Simulation summary

Task: estimate the PBEsol+DMFT at 600 K result for rhombohedral CrI3.
Answer: magnetic ions' share of the states at the poorer edge of the gap by DMFT, taken as 0 if there is no gap or a wide band sets it 40 % and mean lasting moment of the Cr atoms by DMFT 3.3 μB

Task: estimate the HSE06 result for KCuHfSe3 (space group Cmcm).
Answer: volume 24.4 Å³ per atom